chalcopyrite ZnSiAs₂, Pb_Zn, 1 in 10 | HSE06 hybrid DFT | energy of substitution: 2.5 eV
Ga₂Zr₂La (No. 139), (100) face, 4.3 Å film | HSE06 hybrid DFT | calculated electronic band gap: 0.0 eV
half-Heusler NiZrGe, (110) face, 4.1 Å film | HSE06 hybrid DFT | E_vac − E_CBM: 3.3 eV
InCa₅ (No. 123), Pb_In, 1 in 4 | r2SCAN+rVV10 | average DOS within approximately ±0.4 eV of the Fermi level: 0.852 states/eV per atom